{"formula": "HfCrAl6", "sg": "P4/mmm, #123", "xc": "DFT (r2SCAN)", "density of states N(E) averaged over approximately EF ± 0.2 eV [states/eV per atom]": 0.307, "spin polarization near EF [%]": -31.66, "maximum local spin moment [Bohr magnetons]": 2.976}
{"formula": "SeO3", "sg": "Cmcm, #63", "case": "at 4 GPa", "xc": "DFT (LDA)", "remark": "doubtful: it relaxed to a cell whose proportions differ from the given one's by over 8%", "hole effective mass mh* harmonically averaged over directions [m_0]": 1.623}
{"formula": "HfMnAu6", "sg": "C2/m", "case": "+3.6% uniaxial strain along [010], other dimensions held", "xc": "hybrid DFT (HSE06)", "net magnetic moment μ [μ_B/atom]": 0.58}
{"formula": "AlB2", "sg": "P6/mmm, #191", "case": "under uniaxial strain of +3% in the [11-20] direction, other dimensions fixed", "xc": "optB86b-vdW", "density of states N(E) averaged over approximately EF ± 0.2 eV [states/eV per atom]": 0.125, "strain-induced change in total energy [meV per atom]": 12.66, "applied uniaxial stress (σ > 0 for tension) [GPa]": 15.76}
{"formula": "Mn3Si", "sg": "P6_3/mmc, #194", "case": "uud spin arrangement", "xc": "DFT (PBEsol)", "net magnetic moment μ [μ_B/atom]": 0.32}
{"formula": "Zr2Ir2SnAl", "sg": "P-6m2", "xc": "PET-OMAD-S (machine-learned potential)", "cell volume per atom [Å³/atom]": 17.4}
{"formula": "IrNi6Au", "sg": "P4/mmm, #123", "xc": "SevenNet-0 (machine-learned potential)", "cell volume per atom [Å³/atom]": 12.2}
{"formula": "PtN2", "sg": "Pa-3", "case": "+0.5% uniaxial strain along [001]", "xc": "DFT (r2SCAN)", "remark": "doubtful", "hole effective mass mh* harmonically averaged over directions [m_0]": 0.262}